compound  symmetry  system  theory  remark  largest local magnetic moment on any atom [Bohr magnetons]  minimum local magnetic moment (negative if antiparallel to the largest) [Bohr magnetons]  Σμ_i over all atoms in the 2-atom cell [Bohr magnetons]
OsAl  Pm-3m  freestanding 0.21 nm (110) film, number of atomic layers N = 1  RPBE on rescaled r2SCAN geometries  the relaxation wasn't fully converged  1.33  -0.02  1.31